compound	symmetry	case	theory	substitution energy [eV]
alpha-Zr2N2S	-	P on the N site (PN), site fraction 1/12	DFT-PBEsol	3.99
FeTiBa2O6	Fm-3m	Mo on the Ti site (MoTi), site fraction 1/4	r²SCAN+rVV10	0.79